DFT-PBEsol predicts that the (100) Zn6TeS2Se3 surface (space group C2) (17.9 Å thick film) has an ionization potential (IP) of 5.47 eV.